The (111) surface of LaPdSi2 [Cmcm, no. 63] was studied in DFT-r2SCAN, where its E_vac − E_F equals 3.87 eV.
Within DFT-r2SCAN, the (20-21) surface of YGa3 [P63/mmc] is found to have an E_vac − E_F of 4.05 eV.
The (103) surface of V2B [I4/m, no. 87] was studied in DFT-r2SCAN, where its E_vac − E_F equals 4.54 eV.
Within DFT-r2SCAN, the (201) surface of YSc2S4 [Cmmm] is found to have an E_vac − E_F of 3.57 eV.
The (01-17) surface of Ta3C2 [P-3m1, no. 164] was studied in DFT-r2SCAN, where its E_vac − E_F equals 4.00 eV.
The (001) surface of HfSiAs [P4/nmm, no. 129] was studied in DFT-r2SCAN, where its E_vac − E_F equals 5.12 eV.
Within r²SCAN+rVV10, the (10-10) surface of Cs6HgO2 [P-31m] is found to have an E_vac − E_F of 1.82 eV.
The (101) surface of Nb2Co [I4/mcm, no. 140] (spin-unpolarized) was studied in DFT-r2SCAN, where its E_vac − E_F equals 4.10 eV.
The (111) surface of KB6 [Pm-3m] was studied in DFT-r2SCAN, where its E_vac − E_F equals 4.49 eV.
Within DFT-r2SCAN, the (10-12) surface of ScHf3 [P63/mmc, no. 194] is found to have an E_vac − E_F of 3.48 eV.
Within DFT-r2SCAN, the (103) surface of LaNi2In2 [P4/nmm, no. 129] (spin-unpolarized) is found to have an E_vac − E_F of 3.79 eV.
The (10-14) surface of GdCdSn [P63/mmc] was studied in DFT-r2SCAN, where its E_vac − E_F equals 4.04 eV.
The (131) surface of Zr2Se3 [C2/m, no. 12] was studied in r²SCAN+rVV10, where its E_vac − E_F equals 3.91 eV.
The (0001) surface of Re2N [P63/mmc] was studied in DFT-r2SCAN, where its E_vac − E_F equals 5.79 eV.
Within DFT-r2SCAN, the (100) surface of Mg6Pt [Cmcm, no. 63] is found to have an E_vac − E_F of 3.45 eV.
The (001) surface of CaZn2Ge2 [I4/mmm, no. 139] was studied in r²SCAN+rVV10, where its E_vac − E_F equals 3.40 eV.